{"compound": "pristine α-Al2O3(0001)", "system": "surface Al atom (bonded to 3 O, and to O of the adsorbate; 0.3 Å above the adsorbate-free surface's top heavy atom) beside intact adsorbed COS, adsorbed at a surface density of 0.73 × 10¹⁴ per cm²", "method": "r2SCAN ΔSCF on r2SCAN+rVV10 geometries", "remark": "its lab check passed, but had no case like this", "Al 2p3/2 binding energy shift relative to the substrate peak [eV]": 0.22, "Al 2p3/2 XPS shift due to initial-state effects, measured from the substrate's own peak [eV]": -0.20, "final-state (screening) contribution to the Al 2p3/2 binding energy shift from the substrate line [eV]": 0.42}
{"compound": "wurtzite ZnO(10-10) hydroxylated to 3.0 terminal and 3.0 bridging OH plus 3.0 adsorbed H2O per nm²", "system": "Al atom (in C4H10AlO; bonded to O and C, and to 2 O of the surface) of the adsorbed product of the step O-H* + AlMe2(OiPr) → O-AlMe(OiPr)* + CH4, adsorbed at a surface density of 0.75 × 10¹⁴ per cm²", "method": "PBEsol ΔSCF on r2SCAN+rVV10 geometries", "remark": "not checked against measurements; the product may have lower forms", "Al 2p3/2 binding energy shift vs. gaseous dimethylaluminum isopropoxide (reference Al bonded to O and 2 C) [eV]": -1.34}
{"compound": "bare GaN(10-10)", "system": "Al atom (bonded to O and 2 C, and to N of the surface) of intact adsorbed AlMe2(OiPr), coverage 1.01 per nm²", "method": "HSE06 ΔSCF on r2SCAN+rVV10 geometries", "remark": "not checked against measurements; at best metastable, as a reacted form is lower", "Al 2p3/2 binding energy shift vs. gaseous dimethylaluminum isopropoxide (reference Al bonded to O and 2 C) [eV]": -2.01}
{"compound": "pristine AlN(10-10)", "system": "surface Al atom (bonded to 3 N, and to O of the adsorbate; level with the adsorbate-free surface's top heavy atom; Al-N 1.79 to 1.87 Å, Al-adsorbate O 2.02 Å; one of 2 alike) beside reacted dicobalt hexacarbonyl tert-butylacetylene (rearranged), adsorbed at a surface density of 0.59 × 10¹⁴ per cm²", "method": "r2SCAN ΔSCF on r2SCAN+rVV10 geometries", "remark": "its lab check passed, but had no case like this; other products may be lower", "Al 2p3/2 binding energy shift relative to the substrate peak [eV]": 0.74, "Al 2p3/2 XPS shift due to initial-state effects, measured from the substrate's own peak [eV]": 0.63, "final-state (screening) contribution to the Al 2p3/2 binding energy shift from the substrate line [eV]": 0.11}
{"compound": "alpha-quartz SiO2(0001) bearing 9.7 geminal silanol groups per square nanometer", "system": "Al atom (in C6H20AlN3; bonded to 3 N, and to O of the surface) of reacted Al(NMe2)3 (turned into C6H20AlN3 (with H2 from the slab, on O)), adsorbed at a surface density of 0.70 × 10¹⁴ per cm²", "method": "r2SCAN ΔSCF on r2SCAN+rVV10 geometries", "remark": "not checked against measurements; other products may be lower", "core-level Al 2p3/2 binding-energy shift (relative to Al bonded to 3 N in gaseous Al(NMe2)3) [eV]": 1.53, "initial-state part of the Al 2p3/2 shift (relative to Al bonded to 3 N in gaseous Al(NMe2)3) [eV]": 2.06, "final-state (screening) part of the Al 2p3/2 shift (relative to Al bonded to 3 N in gaseous Al(NMe2)3) [eV]": -0.53}
{"compound": "Si(100)-(2×1):Cl with Cl–Si–Si–Cl dimers", "system": "Al atom (bonded to H and 2 C, and to Cl of the surface) of intact adsorbed AlHMe2, adsorbed at a surface density of 0.85 × 10¹⁴ per cm²", "method": "HSE06 ΔSCF on r2SCAN+rVV10 geometries", "remark": "not checked against measurements; at best metastable, as a reacted form is lower", "core-level Al 2p3/2 binding-energy shift (relative to Al bonded to H and 2 C in gaseous AlHMe2) [eV]": -1.75}
{"compound": "β-Si3N4(0001) surface with 6.0 F and 6.0 NH per nm²", "system": "Al atom (bonded to 3 C, and to F of the surface) of intact adsorbed AlMe3, adsorbed at a surface density of 0.67 × 10¹⁴ per cm²", "method": "HSE06 ΔSCF on r2SCAN+rVV10 geometries", "remark": "not checked against measurements; at best metastable, as a reacted form is lower", "binding-energy shift ΔE_B of the Al 2p3/2 level relative to Al with 3 C neighbors in gaseous Me3Al [eV]": -1.44}
{"compound": "bare GaAs(110)", "system": "Al atom (in C2H6Al; bonded to 2 C, and to 2 As of the surface) of the adsorbed product of the step AlMe3 → AlMe2* + Me*, coverage 0.74 per nm²", "method": "r2SCAN ΔSCF on r2SCAN+rVV10 geometries", "remark": "not checked against measurements; the product may have lower forms", "binding-energy shift ΔE_B of the Al 2p3/2 level relative to Al with 3 C neighbors in gaseous Me3Al [eV]": -1.33, "initial-state Al 2p3/2 chemical shift relative to Al bonded to 3 C in gaseous trimethylaluminum (AlMe3) [eV]": 1.22, "final-state (screening) contribution to the Al 2p3/2 core-level shift relative to Al bonded to 3 C in gaseous AlMe3 [eV]": -2.55}
{"compound": "Ge(100)-(2×1), with one OH and one H on each dimer, and every OH on the same side of the row", "system": "Al atom (in AlCl2; bonded to 2 Cl, and to 2 O of the surface) of the adsorbed product of the step O-H* + AlCl3 → O-AlCl2* + HCl, coverage 0.78 per nm²", "method": "HSE06 ΔSCF on r2SCAN+rVV10 geometries", "remark": "not checked against measurements; the product may have lower forms", "shift in Al 2p3/2 core ionisation energy relative to aluminum attached to 3 Cl in AlCl3 gas [eV]": -3.63}
{"compound": "TiN(111) with a complete NH monolayer at the would-be N positions", "system": "Al atom (in AlCl2; bonded to 2 Cl, and to 2 N of the surface) of the adsorbed product of the step N-H* + AlCl3 → N-AlCl2* + HCl, adsorbed at a surface density of 1.08 × 10¹⁴ per cm²", "method": "RPBE ΔSCF on r2SCAN+rVV10 geometries", "remark": "not checked against measurements; an idealized termination; the product may have lower forms", "Al 2p3/2 BE shift from Al with 3 bonded Cl neighbors in AlCl3 vapor (WF of the adsorbate-free surface added) [eV]": -5.85}
{"compound": "a-Ta2O5 with OH coverage of 4.7 nm⁻²", "system": "Al atom (in AlCl2; bonded to 2 Cl, and to 3 O of the surface) of the adsorbed product of the step O-H* + AlCl3 → O-AlCl2* + HCl, adsorbed at a surface density of 0.79 × 10¹⁴ per cm²", "method": "HSE06 ΔSCF on r2SCAN+rVV10 geometries", "remark": "not checked against measurements; one small patch, and a learned potential made the glass; the surface is metastable, as it has a lower form; the product may have lower forms", "shift in Al 2p3/2 core ionisation energy relative to aluminum attached to 3 Cl in AlCl3 gas [eV]": -3.44}